* gaseous Pt(PMe3)⁻, doublet, anion of: (trimethylphosphine)platinum: ωB97X-D3(BJ) (remark: more diffuse functions might bind the anion more) distance between the platinum and phosphorus atoms 2.113 Å